Simulation summary

anatase TiO2, Sn-for-Ti substitution, in its lowest form at each charge by HSE06 hybrid DFT (remark: an unsure charge correction; the supercell may bias an open shell's anisotropy; not checked against measurements) => (+1/0) charge transition level above the VBM at +1.5% hydrostatic volume change 0.624 eV, CTL (+1/0) referenced to the valence band edge, +2% in-plane biaxial strain on (001) 0.657 eV, (+1/0) charge transition level above the VBM at +1% strain under uniaxial stress along [100], most favorable defect orientation 0.645 eV
ferroelectric orthorhombic HfO2, pair made of a vacant O site and a Si-for-Hf substitution, in its lowest form at each charge by HSE06 hybrid DFT (remark: the supercell may bias an open shell's anisotropy; its two charges lie on unlike sites or axes; a charge isn't stable at this strain; not checked against measurements) => (+1/0) charge transition level above the VBM at +1.5% hydrostatic volume change 4.062 eV, CTL (+1/0) referenced to the valence band edge, +2% in-plane biaxial strain on (001) 4.165 eV